Simulation summary

compound & system & functional & remark & binding energy before reaction (negative if bound) [eV] & energy of the product relative to the separated reactants [eV] & energy of reaction from isolated reactants to product, at the best site identified [eV] \\
\hline
pristine GaAs(110) surface & reaction AlMe3 → AlMe2* + Me* (dissociative adsorption), surface supercell of 1.35 nm² & RPBE//r²SCAN+rVV10 & not checked against measurements & -0.01 & 0.00 & -0.26 \\